Simulation summary

With r2SCAN + spin-orbit coupling, we obtain for VRu in P2/m a magnetic anisotropy constant of 0.088 MJ/m³ and a magnetic anisotropy energy of 0.022 meV per magnetic atom.
Calculations on Ca3MgAu2 in Immm with DFT (r2SCAN) yield a quadrupole coupling size (Au) of 122 MHz and a highest NQR line (Au) of 69.5 MHz.
Calculations on a H interstitial (H_i) in RbZn2(HPO4)(PO4) in P-1 with r2SCAN with HSE06 band edges yield a transition level above valence band (+1/-1) of 3.58 eV and a transition level below conduction band (+1/-1) of 2.38 eV.
With DFT (r2SCAN), we obtain for Ni2IrPdAl4 in R-3m a field gradient Vzz (Ir) of -1.69 ×10²¹ V/m², a field gradient's asymmetry (Ir) of 0.00, a quadrupole coupling size (Ir) of 33.4 MHz and a highest NQR line (Ir) of 16.7 MHz.
With DFT (r2SCAN), we obtain for SrPt6Al12 in R-3m a field gradient Vzz (Pt) of -7.65 ×10²¹ V/m² and a field gradient's asymmetry (Pt) of 0.20.
With DFT (r2SCAN), we obtain for CoIr in I41/amd a quadrupole coupling size (Ir) of 48.8 MHz and a highest NQR line (Ir) of 24.4 MHz.
With r2SCAN+rVV10, we obtain for SiGe(110) on top of aluminum phosphide (110) (remark: not checked against measurements) a conduction offset (film less substrate) of 0.26 eV.
Calculations on holes in Ba(BrO3)2·H2O in C2/c with HSE06 + spin-orbit coupling (remark: The holes are so heavy that they may hop rather than move in bands, which the calculation assumes) yield a Seebeck coefficient at 300 K (doping 1e+18 per cm³) of 760 μV/K, a Seebeck coefficient at 300 K (doping 1e+19 per cm³) of 561 μV/K, a Seebeck coefficient at 300 K (doping 1e+20 per cm³) of 363 μV/K and a Seebeck coefficient at 300 K (doping 1e+21 per cm³) of 165 μV/K.
Calculations on WP3O9 in Cc with r2SCAN+U yield a rms displacement at 298 K (O, a) of 0.111 Å, a rms displacement at 298 K (O, b) of 0.125 Å and a rms displacement at 298 K (O, c) of 0.117 Å.
Calculations on LiMn3(HSeO3)6(SeO3)2 in R-3 (temp. 300 K) with r2SCAN+U yield a frequency below which heat is carried (90%) of 174 cm-1.
Calculations on Ni2AuGa2 in P4/mbm with DFT (r2SCAN) yield a quadrupole coupling size (Au) of 61.9 MHz and a highest NQR line (Au) of 30.9 MHz.
Calculations on AlPO4 in I-4 (at 300 K) with DFT (r2SCAN) yield a lattice thermal conductivity (a) of 10 W/(m K), a lattice thermal conductivity (b) of 10 W/(m K) and a lattice thermal conductivity (c) of 7.2 W/(m K).
Calculations on Mn incorporated on the Zn sublattice (MnZn) in Sr2ZnMoO6 in I4/m (at the allowed chemical potentials that minimize its formation energy) with r2SCAN with HSE06 band edges yield a formation energy with Fermi level at valence band top (charge 0) of 0.11 eV.
With hybrid DFT (HSE06), we obtain for PaHCl2 in R3m a calculated least direct gap of 0.18 eV.
With HSE06 + spin-orbit coupling, we obtain for YCuSnSe2S in Cmcm a undoped Seebeck coefficient (900 K) of -300 μV/K.
Calculations on W3Cr2 in P4/mmm with DFT (r2SCAN) yield a Curie temperature of 99 K, a mean field temperature of 106 K, a Curie Weiss temperature of 106 K and a magnon bandwidth of 251 meV.
With DFT (r2SCAN), we obtain for the 197Au Mössbauer spectrum of Sr2Ir3AuSb4 in P-4m2 a quadrupole splitting (Au) of 0.23 mm/s, a field gradient Vzz (Au) of 2.13 ×10²¹ V/m² and a field gradient's asymmetry (Au) of 0.00.
With DFT (r2SCAN), we obtain for AuSc6Se5 in C2/m a field gradient Vzz (Au) of 2.85 ×10²¹ V/m², a field gradient's asymmetry (Au) of 0.84, a quadrupole coupling size (Au) of 37.8 MHz and a highest NQR line (Au) of 21.0 MHz.
Calculations on Sr2IrPt3Ga4 in P-4m2 with DFT (r2SCAN) yield a quadrupole coupling size (Ir) of 282 MHz and a highest NQR line (Ir) of 141 MHz.
With HSE06 + spin-orbit coupling, we obtain for Ti2InC MAX phase a undoped Seebeck coefficient with scattering by density of states (300 K) of 8 μV/K and a undoped Seebeck coefficient with scattering by density of states (600 K) of 12 μV/K.
With DFT (r2SCAN), we obtain for the 193Ir Mössbauer spectrum of ZnCoIrO6 in P-31c a quadrupole splitting (Ir) of 1.10 mm/s, a field gradient Vzz (Ir) of 7.12 ×10²¹ V/m² and a field gradient's asymmetry (Ir) of 0.13.
With r2SCAN + spin-orbit coupling, we obtain for HfNbMn in Imma a magnetic anisotropy constant of 1.39 MJ/m³ and a magnetic anisotropy energy of 0.46 meV per magnetic atom.
Calculations on monolayer WS2 on Mg(10-10) with r2SCAN+rVV10 yield a change of vacuum level on adding the sheet of 0.623 eV.
Calculations on holes in Sr4SbNTe in Cmcm with HSE06 + spin-orbit coupling yield a highest power factor over relaxation time (with a coefficient of at least 100 microvolt per K, 300 K) of 4.7 ×10¹⁰ W/(m K² s).